formula	space group	case	functional	remark	E − E(P-4m2 order, 22% unlike pairs) [meV/atom]
Hg3S2Se	I-4m2, #119	-	Stillinger-Weber (force field)	-	-0.183
Ga2Al4P3Sb3	P-4m2, #115	P-4m2-type order, 44% pairs of dissimilar atoms	PET-MAD-S 1.6 (machine-learned potential)	-	0.047
GaAlSb2	Pmm2, #25	-	r2SCANh	doubtful: it includes the strain energy of another functional's geometry	1.283